DFT results

crystal; symmetry; theory; formation energy from the elements [eV/atom]
ZnHg4S2Te3; No. 160; DFT-PBEsol; -0.19